CH3CH2O adsorbed on Ir(111) precovered with 7.8 CO per nm², 1.03 nm² cell by rev-vdW-DF2 => minimum bond length from adsorbed-species oxygen to surface iridium 1.99 Å, longest carbon-hydrogen bond length in the adsorbate 1.13 Å, C-C bond length of the adsorbed species 1.52 Å, d(C–O) in the adsorbate 1.40 Å
reaction Hf(MeCp)(CH3)* → Hf(CH3)* + (MeCp)* on Hf/N-terminated HfN(100) by harmonic transition-state theory on r2SCAN+rVV10//rev-vdW-DF2 (remark: the same calculation in rev-vdW-DF2 missed its lab check on barriers; DFT didn't follow the whole path) => log10 of the forward rate coefficient in s⁻¹ at 200 °C -5.4, log10 of the forward rate coefficient in s⁻¹ at 300 °C -2.3, log10 of the forward rate coefficient in s⁻¹ at 400 °C -0.1, common logarithm of the rate constant of the back reaction in s⁻¹ per site, at 300 °C and unit coverages 7.9
PtS$_2$ under PtSSe (S-Pt-Se from the bottom), AbC BaC-stacked bilayer, sites lettered from the bottom, anions in capitals, strained to a common lattice by LDA (remark: not checked against measurements) => E$_v$ vs. top-surface vacuum level -5.170 eV, energy of the conduction band bottom with the top-side vacuum level set to zero -4.477 eV
the aqueous cleavage of the Si-C bond of SiF3-CH=CH2 (a cluster model of a low-k film, as made or after a plasma) by water, 3 further explicit waters, in pure water, associative path by PBE0-D3(BJ)/SMD//B3LYP-D4 (remark: this method missed its lab check) => G(product complex) − G(separated reactants) at 25 °C -66.2 kJ/mol
aminated m-HfO$_2$(001) with 3.8 bridging NH$_2$/nm² and 3.8 bridging OH/nm², surface Hf atom (bonded to 5 O and N, and to F of the adsorbate; 1.2 Å below the adsorbate-free surface's top heavy atom) beside intact adsorbed MoF6, coverage 0.95 per nm² by r2SCAN ΔSCF on r2SCAN+rVV10 geometries (remark: its lab check passed, but had no case like this; the surface is metastable, as it has a lower form; at best metastable, as a reacted form is lower; less sure for a transition metal in a compound) => Hf 4f7/2 chemical shift referenced to the substrate's own Hf 4f7/2 line -0.13 eV, Hf 4f7/2 CLS in the initial-state approximation, relative to the substrate peak -0.29 eV, final-state relaxation term in BE(Hf 4f7/2) − BE(substrate Hf 4f7/2) 0.16 eV
a-InGaZnO$_4$ cooled at a rate of 3 × 10¹² K/s, In atom (bonded to 6 O; 2.71 Å from the defect) at interstitial H (charge -1; as a hydroxyl; nearest metals Zn at 2.5 Å, In at 2.6 Å, In at 2.7 Å, In at 2.7 Å and In at 2.7 Å) by r2SCAN (remark: not checked against measurements; a learned potential made the glass; metals trap two of the electrons, and in HSE06 such forms are almost never as stable as charge +1; includes a lasting rearrangement of the glass; without the cell's charged background, about 0.2 eV higher per unit of positive charge; with the core hole its sign may differ) => In 1s BE shift (initial state only) vs. mean In BE of the defect-free film -0.22 eV, initial-state chemical shift of the In 1s XPS binding energy from the same atom's defect-free value 0.31 eV
H–Ge(100)(2×1) with one Ge–H bond per dimer atom, C atom (in C2H6Al; bonded to 3 H and Al; one of 2 alike) of the adsorbed product of the step Ge-H* + AlMe3 → Ge-AlMe2* + CH4, coverage 0.78 per nm² by r2SCAN ΔSCF on r2SCAN+rVV10 geometries (remark: its lab check passed, but had no case like this; the product may have lower forms) => C 1s binding energy (referenced to the vacuum level of the adsorbate-free surface, calibrated to one measured line) 288.53 eV
saddle point for acidic hydrolysis of the In-N bond in In(NH$_2$)$_2$(NH$_3$)-NHIn(NH$_2$)$_2$(NH$_3$), a cluster model of InN, by H$_3$O⁺ in water, 3 further explicit waters, etchant at 1 mol/L, hydrolysis; at this point: In-N breaks by ωB97M-V/SMD//B3LYP-D4 => In-N WBO (bond to leaving group) 0.07, intrinsic atomic orbital partial charge on the central indium atom 1.54 e, charge of the departing N atom in the intrinsic atomic orbital basis -1.05 e